Calculated properties

monoclinic zirconium oxide, Te_O, 4-coordinate O site, mean O–Zr bond length 2.21 Å, spin-only moments 1 μB (charge +5) and 0 μB (charge +4), charge +5 in a higher-lying local minimum by HSE (remark: it has rearranged away from the named sites; one charge is never the lowest (negative U); an unsure charge correction; the host also self-traps holes; such barriers missed their lab check, and real ones can be far lower) → classical capture barrier from the configuration-coordinate curves (hole capture at charge +4) 0.00 eV, Marcus capture barrier (hole capture at charge +4) 0.00 eV
elementary step SiF3N(CH3)2* + * → SiF2N(CH3)2* + F* on Mo3Si(110) with Si termination by harmonic transition-state theory on r2SCAN+rVV10//rev-vdW-DF2 (remark: the same calculation in rev-vdW-DF2 missed its lab check on barriers; the barrier may be too low, as DFT didn't follow the whole path; DFT didn't follow the whole path) → log10 of the forward rate constant in s⁻¹ (200 °C) 5.3, log10 of the forward rate constant in s⁻¹ (300 °C) 6.2, log10 of the forward rate constant in s⁻¹ (400 °C) 6.9, log10 of the backward rate constant in s⁻¹ (300 °C, per site at unit coverages) 1.8, log10 of the reaction probability per collision from the gas (300 °C) -5.4
gaseous InH2Cl, name: chlorodihydridoindium by ωB97M-V without VV10//ωB97X-D3(BJ) → dipole moment 2.79 D
H-saturated Si(001)-(2×1) with in-plane strain εxx = εyy = −1.5%, neutral Sn atom on Si's site, cell area 2.29 nm² by HSE06-D3(BJ)//r2SCAN+rVV10 (remark: r2SCAN+rVV10 missed its lab check) → segregation energy from the ninth atomic layer to the top atomic layer (negative if favourable) -0.14 eV, segregation energy from the ninth atomic layer to the second atomic layer (negative if favourable) -0.13 eV, segregation energy from the ninth atomic layer to the third atomic layer (between the dimer rows) (negative if favourable) -0.23 eV, segregation energy from the ninth atomic layer to the third atomic layer (under a dimer row) (negative if favourable) 0.09 eV, segregation energy from the ninth atomic layer to the fourth atomic layer (between the dimer rows) (negative if favourable) -0.18 eV, segregation energy from the ninth atomic layer to the fourth atomic layer (under a dimer row) (negative if favourable) 0.18 eV
orthorhombic LaZn2 (Imma), crystal structure from r2SCAN, cell edges a, c, b in order of increasing length by r2SCAN + spin-orbit coupling + Boltzmann transport with a constant mean free path (remark: the same calculation in r2SCAN missed its lab check) → ordinary weak-field Hall coefficient at 295 K (negative if electron-like) (field along a) 0.059 ×10⁻¹⁰ m³/C, ordinary weak-field Hall coefficient at 295 K (negative if electron-like) (field along b) -2.19 ×10⁻¹⁰ m³/C, ordinary weak-field Hall coefficient at 295 K (negative if electron-like) (field along c) 4.71 ×10⁻¹⁰ m³/C, ordinary weak-field Hall coefficient at 295 K (negative if electron-like) (averaged over directions) 0.859 ×10⁻¹⁰ m³/C
splitting of adsorbed CH2CH into adsorbed CH2C and one hydrogen adatom on the nitrogen-terminated (10-11) plane of epsilon-phase TaN by harmonic transition-state theory on rev-vdW-DF2 (remark: this method missed its lab check on barriers) → log10 of the forward rate constant in s⁻¹ (200 °C) 4.5, log10 of the forward rate constant in s⁻¹ (300 °C) 6.2, log10 of the forward rate constant in s⁻¹ (400 °C) 7.4, log10 of the backward rate constant in s⁻¹ (300 °C, per site at unit coverages) 1.9
gallium(III) nitride, H_i-B_Ga complex, charge +1, Cs symmetry, local vibrational mode: the 10th highest of 13, mostly of atoms other than the defect's H and B, in a phonon gap by r²SCAN → share of the mode's kinetic energy (on an N 1.52 Å from the defect's B, the highest in share of 3 such) 0.47, share of the mode's kinetic energy (on an N 1.52 Å from the defect's B, the 2nd highest in share of 3 such) 0.23, share of the mode's kinetic energy (on an N 1.01 Å from the defect's H) 0.10, share of the mode's kinetic energy (on an N 1.52 Å from the defect's B, the 3rd highest in share of 3 such) 0.04
reaction 1/2 [RhCl3]2(g) + 3 SiH3Cl(g) → RhSi(s) + 2 SiHCl3(g) + 7/2 H2(g) by ωB97M-V with measured sublimation enthalpies and rev-vdW-DF2's formation energy of the solid (remark: this method missed its lab check) → reaction enthalpy at 298 K -6.94 eV
electron-induced dipolar dissociation of gaseous YCl3 into Cl⁻ and YCl2⁺ by PBE0-D3(BJ)//ωB97X-D3(BJ) (remark: not checked against measurements) → thermochemical threshold energy at 0 K 8.29 eV
ZnS (F-43m), slip by 1/2[1-10] on (111), in the glide set by HSE06 on r2SCAN geometries (remark: not checked against measurements) → unstable stacking fault energy (relaxed only along the normal) 2846 mJ/m²
4H-SiC(0001):H (1 H per top Si), etch step (*C)3SiH + NF2(g) → (*C)3Si• + NHF2(g) (NF2• taking H), cell area 0.98 nm² by HSE06-D3(BJ)//r2SCAN+rVV10 (remark: not checked against measurements; on the hexagonally stacked one of this polytype's two terraces) → adsorption energy before reaction (negative if bound) -0.10 eV, reaction energy (from the separated reactants to the separated products) 0.67 eV, reaction energy (from the separated reactants to the adsorbed products, before desorption) 0.44 eV, desorption energy of the gaseous product 0.23 eV
gas-phase ligand-exchange reaction Co(CH2CHCH2)(CO)3 + AlCl3 → CoCl(CO)3 + Al(CH2CHCH2)Cl2 by PW6B95-D3(BJ)//ωB97X-D3(BJ) (remark: not checked against measurements) → reaction enthalpy at 298 K 57.4 kJ/mol